Calculated properties

formula  space group  theory  result
Ba₂Cd  I4/mmm  r2SCAN+rVV10  principal EFG component V_zz at the Ba site 0.59 ×10²¹ V/m²; EFG asymmetry parameter η at the Ba site 0.00; magnitude of C_Q(Ba) 3.37 MHz; highest Ba NQR frequency 1.69 MHz; principal EFG component V_zz at the Cd site 1.27 ×10²¹ V/m²; EFG asymmetry parameter η at the Cd site 0.00
KLiTl₂Cl₈  I-4  HSE06  calculated smallest direct gap 3.34 eV; calculated band gap in the presence of spin-orbit coupling 3.33 eV; calculated direct gap E_g,dir with spin-orbit coupling included 3.33 eV
Ca₃OsO₆  P2₁/c  r2SCAN  second-order elastic constant C44 68.6 GPa; second-order elastic constant C55 50.1 GPa; second-order elastic constant C66 67.2 GPa; second-order elastic constant C15 -0.1 GPa; second-order elastic constant C25 -14.0 GPa; second-order elastic constant C35 20.9 GPa
Ba₂ScZrO₆  Fm-3m  HSE06  calculated bandgap E_g for a single spin orientation 5.76 eV
BaGe(SO₄)₂  R-3m  r2SCAN shifted to the HSE06 gap  long-wavelength refractive index 1.82; electronic part of the relative permittivity (ε_el) 3.31; n at 589 nm 1.85; long-wavelength refractive-index anisotropy 0.006; birefringence at a wavelength of 589 nm 0.012; Abbe's number 41
MgAu₂F₈  I-4  r2SCAN  m_e* in the ab plane 4.8 m₀; electron effective mass m_e* along the c direction 8.8 m₀
BiIn2WO8  Cmmm  r2SCAN  shear modulus of elasticity 72.7 GPa; Young's modulus (Y) 191 GPa; Poisson's ratio 0.31; D_calc 7.99 g/cm3; bulk modulus (K) 164 GPa; universal anisotropy 1.9
Ca₂Pt₅Ga₄  Fmmm  r2SCAN  calculated band-gap energy 0.00 eV
Ti₅TaN₆  C2/m  r2SCAN  bare plasma frequency ω_pl 7.57 eV; Fermi velocity v_F (rms) 7.13 ×10⁵ m/s; bulk resistivity × electron mean free path 6.36 ×10⁻¹⁶ Ω m²; ħω_p,min 7.37 eV; highest plasma frequency ω_p in any direction 7.74 eV; ρ × λ (best axis) 6.11 ×10⁻¹⁶ Ω m²
Y5Sn3  I4/mcm  r2SCAN  magnetization M 0.44 μ_B/atom
Rh₂Pd₂Pt₃  C2/m  r2SCAN  enthalpy of formation -0.01 eV atom⁻¹
LaRuGe₂Si  I4mm  r2SCAN  bare plasma frequency ω_pl 4.24 eV; Fermi velocity v_F (rms) 6.00 ×10⁵ m/s; bulk resistivity × electron mean free path 17.5 ×10⁻¹⁶ Ω m²; ħω_p,min 3.75 eV; highest plasma frequency ω_p in any direction 5.07 eV; ρ × λ (best axis) 12.4 ×10⁻¹⁶ Ω m²